Within hybrid DFT (HSE06), LiBaIrF6 (P21/c) is found to have a calculated least direct gap of 4.76 eV.